| Compound | Symmetry | Method | Result | experiment |
|---|---|---|---|---|
| monoclinic CaZnTe₂O₆ | C2/c | r²SCAN+rVV10 shifted to the HSE06 gap | refractive index n_b at 589 nm 1.89; refractive index at 589 nm for light polarized at 27° to a 1.89; principal refractive index at 589 nm (axis inclined 35° to c) 1.96 | - |
| tetragonal Cd₂KCs₂Cl₇ | I4/mmm | r²SCAN+rVV10 shifted to the HSE06 gap | refractive index for 589 nm light polarised normal to the c axis 1.74; RI at 589 nm (along c) 1.75 | - |
| monoclinic CdSb₂S₄ | C2/m | r²SCAN+rVV10 shifted to the HSE06 gap | refractive index at 589 nm for light polarized at 42° to a 2.82; refractive index n_b at 589 nm 3.42; principal refractive index at 589 nm (axis inclined 26° to c) 3.42 | - |
| monoclinic FeRbCl₃ | C2/c | r²SCAN+U shifted to the HSE06 gap | n(589 nm, E nearly ⊥ ac) 1.74; refractive index at 589 nm for light polarized at 18° to a 1.75; principal refractive index at 589 nm (axis inclined 15° to c) 1.79 | - |
| orthorhombic InBaF₅ | Immm | r²SCAN shifted to the HSE06 gap | refractive index for 589 nm light polarised parallel to the a-axis 1.42; refractive index n_b at 589 nm 1.41; RI at 589 nm (along c) 1.43 | - |
| monoclinic Hg₂Li₃SbO₆ | C2/m | r²SCAN shifted to the HSE06 gap | refractive index at 589 nm normal to the ab plane 2.06; refractive index for 589 nm light polarised parallel to the a-axis 2.17; refractive index n_b at 589 nm 2.25 | - |
| TlCdVCl6 | C2/c | r²SCAN+U+rVV10 shifted to the HSE06 gap | refractive index at 589 nm for light polarized at 37° to a 1.91; refractive index n_b at 589 nm 1.94; principal refractive index at 589 nm (axis inclined 37° to c) 1.96 | - |
| C6H14O2S2 | P-1 | r²SCAN+rVV10 shifted to the HSE06 gap | principal refractive index at 589 nm (axis inclined 41° to c) 1.61; refractive index at 589 nm for light polarized at 35° to a 1.71; real part of the refractive index at 589 nm with the electric field 38° off the b axis 1.73 | - |
| orthorhombic Mn₂Zn₄K₂Si₄O₁₅ | Imm2 | r²SCAN+U shifted to the HSE06 gap | refractive index for 589 nm light polarised parallel to the a-axis 1.67; refractive index n_b at 589 nm 1.66; RI at 589 nm (along c) 1.67 | - |
| monoclinic VCr₃Na₃O₈ | C2 | r²SCAN+U shifted to the HSE06 gap | refractive index at 589 nm normal to the ab plane 1.87; refractive index at 589 nm for light polarized at 3° to a 2.11; refractive index n_b at 589 nm 2.11 | - |
| orthorhombic Li₄PoO₄ | Cmcm | r²SCAN shifted to the HSE06 gap | refractive index for 589 nm light polarised parallel to the a-axis 2.16; refractive index n_b at 589 nm 2.02; RI at 589 nm (along c) 2.13 | - |
| rhombohedral Li₃VO₄·6H₂O | R3 | r²SCAN shifted to the HSE06 gap | refractive index for 589 nm light polarised normal to the c axis 1.62; RI at 589 nm (along c) 1.63 | - |
| PdTeO3 | C2/m | r²SCAN+rVV10 shifted to the HSE06 gap | principal refractive index at 589 nm (axis inclined 5° to c) 2.54; n(589 nm) nearly ⊥ bc 2.74; refractive index n_b at 589 nm 2.84 | - |
| monoclinic C₁₀H₁₈N₂S₂ | C2/c | r²SCAN+rVV10 shifted to the HSE06 gap | principal refractive index at 589 nm (axis inclined 45° to c) 1.67; refractive index at 589 nm for light polarized at 42° to a 1.80; refractive index n_b at 589 nm 2.03 | - |
| rhombohedral PuPaO₄ | R3̄m | r²SCAN shifted to the HSE06 gap | refractive index for 589 nm light polarised normal to the c axis 2.97; RI at 589 nm (along c) 3.26 | - |
| trigonal Pu₂TlI₆ | P3̄1m | r²SCAN+rVV10 shifted to the HSE06 gap | refractive index for 589 nm light polarised normal to the c axis 2.27; RI at 589 nm (along c) 2.34 | - |
| triclinic C₉H₁₂N₈ | P1̄ | r²SCAN+rVV10 shifted to the HSE06 gap | refractive index at 589 nm for light polarized at 19° to a 1.53; real part of the refractive index at 589 nm with the electric field 32° off the b axis 1.95; principal refractive index at 589 nm (axis inclined 16° to c) 1.99 | - |
| triclinic Nb₂Bi₄O₁₁ | P1̄ | r²SCAN shifted to the HSE06 gap | principal refractive index at 589 nm (axis inclined 41° to c) 2.42; real part of the refractive index at 589 nm with the electric field 28° off the b axis 2.46; refractive index at 589 nm for light polarized at 49° to a 2.48 | - |
| orthorhombic Ta₂AgF₁₁ | Ibam | r²SCAN shifted to the HSE06 gap | refractive index for 589 nm light polarised parallel to the a-axis 1.53; refractive index n_b at 589 nm 1.59; RI at 589 nm (along c) 1.58 | - |
| triclinic V₄O₇F₅ | P1 | r²SCAN+U shifted to the HSE06 gap | refractive index at 589 nm for light polarized at 31° to a 1.98; real part of the refractive index at 589 nm with the electric field 39° off the b axis 2.23; principal refractive index at 589 nm (axis inclined 26° to c) 2.45 | - |
| hexagonal In₂S₃ | P6₁ | r²SCAN+rVV10 shifted to the HSE06 gap | refractive index for 589 nm light polarised normal to the c axis 2.52; RI at 589 nm (along c) 2.47 | In2S3 (γ, P-3m1): refractive index = 2.84 (300 K, Sb-doped), refractive index = 3.06 (300 K, As-doped) |
| CeBeSc2N4 | Cmcm | r²SCAN shifted to the HSE06 gap | refractive index for 589 nm light polarised parallel to the a-axis 4.04; refractive index n_b at 589 nm 4.13; RI at 589 nm (along c) 4.02 | - |
| triclinic C₆H₆AgClN₄O₄ | P1̄ | r²SCAN+rVV10 shifted to the HSE06 gap | n(589 nm) nearly ⊥ bc 1.60; real part of the refractive index at 589 nm with the electric field 29° off the b axis 1.83; principal refractive index at 589 nm (axis inclined 21° to c) 1.92 | - |
| monoclinic RuSrF₆ | C2 | r²SCAN shifted to the HSE06 gap | refractive index at 589 nm normal to the ab plane 1.57; refractive index n_b at 589 nm 1.59; refractive index for 589 nm light polarised parallel to the a-axis 1.60 | - |
| monoclinic Fe₅CaO₇ | P2₁/m | r²SCAN+U shifted to the HSE06 gap | RI at 589 nm (along c) 1.53; refractive index n_b at 589 nm 2.32; index of refraction for 589 nm light polarized perpendicular to the bc-plane 2.41 | - |
| triclinic Pd₂CuKF₈ | P1̄ | r²SCAN shifted to the HSE06 gap | refractive index at 589 nm for light polarized at 46° to a 0.78; real part of the refractive index at 589 nm with the electric field 41° off the b axis 1.91; principal refractive index at 589 nm (axis inclined 4° to c) 2.68 | - |
| monoclinic La₂GeRuO₈ | C2 | r²SCAN shifted to the HSE06 gap | refractive index n_b at 589 nm 2.31; principal refractive index at 589 nm (axis inclined 57° to c) 2.58; refractive index at 589 nm for light polarized at 17° to a 2.70 | - |
| AlSiP3 | Pnma | r²SCAN shifted to the HSE06 gap | refractive index for 589 nm light polarised parallel to the a-axis 3.87; refractive index n_b at 589 nm 3.90; RI at 589 nm (along c) 3.80 | - |
| monoclinic MgBi₂S₄ | C2/m | r²SCAN shifted to the HSE06 gap | refractive index at 589 nm for light polarized nearly perpendicular to the ab plane 3.17; refractive index at 589 nm for light polarized at 9° to a 3.25; refractive index n_b at 589 nm 3.39 | - |
| orthorhombic CuGd₂TlS₄ | Cmcm | r²SCAN shifted to the HSE06 gap | refractive index for 589 nm light polarised parallel to the a-axis 2.79; refractive index n_b at 589 nm 2.76; RI at 589 nm (along c) 2.85 | - |
| monoclinic C₁₀H₁₈N₂O₆Zn₂ | P2₁/c | r²SCAN+rVV10 shifted to the HSE06 gap | refractive index at 589 nm for light polarized nearly perpendicular to the ab plane 1.62; refractive index n_b at 589 nm 1.66; refractive index at 589 nm for light polarized at 5° to a 1.72 | - |
| monoclinic AlCuSrTe₃ | P2₁/m | r²SCAN+rVV10 shifted to the HSE06 gap | refractive index at 589 nm for light polarized at 22° to a 3.18; refractive index n_b at 589 nm 3.36; principal refractive index at 589 nm (axis inclined 37° to c) 3.71 | - |